Al2CuNi (110) in P4/mmm, 8.2 Å thick film by DFT (PBEsol) → work function 4.68 eV
Ti3Zr2N5 (100) in C2/m, 9.0 Å thick film by DFT (PBE) → work function 3.64 eV